{"formula": "wurtzite AlN", "sg": "P63mc", "case": "S on N's site next to Sc on Al's site, charge 0, spin 1/2, about Cs symmetry, nucleus: N with 4 Al at 1.87 to 1.91 Å, 5.34 Å from the atom with the most spin", "xc": "DD-PBE0 on HSE06 geometries", "quadrupole coupling eQVzz/h of ¹⁴N [MHz]": 0.36, "net spin on the atom (in its Voronoi cell) [electrons]": 0.004}